## InAl$_{5}$PAs$_{5}$ (No. 1), neutral arsenic vacancy defect (site 1 of 5), 36-atom supercell, elemental reference states
r²SCAN results
formation energy E$_{f}$: 3.94 eV

## VWMoMn (F-43m), neutral V-on-Mn antisite, 32-atom cell, from the pure elements
PET-OMat-S (machine-learned potential) results
formation energy E$_{f}$: -0.17 eV

## Ca$_{2}$Ir$_{3}$PdGe$_{4}$ (No. 115), neutral boron at an interstitial site, 30-atom supercell, elemental reference states
BEEF-vdW results
remark: doubtful: it includes the strain energy of another functional's geometry
formation energy E$_{f}$: 1.38 eV

## Ti2NbCN2 (I4/mmm), neutral C vacancy, 30-atom cell, from the pure elements
HSE results
remark: doubtful: it includes the strain energy of another functional's geometry
formation energy E$_{f}$: 0.49 eV

## Cr$_{5}$MnSi$_{2}$ (No. 115), neutral silicon vacancy defect, 32-atom supercell, elemental reference states
HSE results
remark: doubtful: it includes the strain energy of another functional's geometry
formation energy E$_{f}$: 4.37 eV

## Rb2NiAs2 (Cmcm), neutral Ni-on-As antisite, 30-atom cell, from the pure elements
SevenNet-l3i5 (machine-learned potential) results
formation energy E$_{f}$: 2.10 eV

## MgCd$_{2}$Zn$_{4}$O$_{7}$ (No. 8), neutral oxygen vacancy defect (site 4 of 7), 42-atom supercell, elemental reference states
HSE results
remark: doubtful: it includes the strain energy of another functional's geometry
formation energy E$_{f}$: 3.92 eV

## Cu$_{6}$InGa (No. 187), neutral antisite indium on the copper sublattice (site 2 of 2), 24-atom supercell, elemental reference states
r2SCAN+SOC results
remark: doubtful: it includes the strain energy of another functional's geometry
formation energy E$_{f}$: 0.82 eV

## ZrS2I2 (C2/m), neutral Zr vacancy, 30-atom cell, from the pure elements
r²SCAN results
remark: doubtful: it includes the strain energy of another functional's geometry
formation energy E$_{f}$: 7.37 eV

## Ta$_{3}$Mo$_{5}$ (No. 65), neutral antisite molybdenum on the tantalum sublattice (site 1 of 2), 32-site supercell, μ_Mo at the Mo-rich limit
HSE results
remark: doubtful: it includes the strain energy of another functional's geometry
formation energy E$_{f}$: -0.12 eV

## Fe$_{3}$Al$_{5}$ (No. 123), neutral iron vacancy defect (site 1 of 2), 32-site supercell, μ_Al at the Al-rich limit
r²SCAN results
remark: doubtful
formation energy E$_{f}$: 1.04 eV

## Mn$_{4}$GaGe$_{3}$ (No. 146), neutral antisite germanium on the gallium sublattice, 32-atom supercell, elemental reference states
r²SCAN results
remark: doubtful: it includes the strain energy of another functional's geometry
formation energy E$_{f}$: 0.07 eV